DFT results

ordered Ba₀.₅Sr₁.₅Au₃ (space group Amm2); PET-OMAD-S (machine-learned potential); transverse speed of sound in a polycrystal 1.265 km/s; elastic Debye temperature 140.7 K
AlNiYb (space group P6̄2m), (101̄0) facet, film 17.1 angstroms in thickness; r²SCAN+rVV10 (remark: doubtful); density of states within about 0.2 eV of the Fermi level 1.579 states/eV per atom
HfScN₂ (space group P4/mmm); OFR2 (remark: doubtful: it includes the strain energy of another functional's geometry); energy of formation -2.2 eV/atom
Fe5Si3 (space group P63/mcm), Ru substituting for Fe (8-fold site), 1 in 20; LDA; density of states within about 0.4 eV of the Fermi level 0.990 states/eV per atom; spin polarisation near the Fermi level -35.30 %; net spin moment of the cell 28.71 μB; largest spin moment on one atom 1.755 μB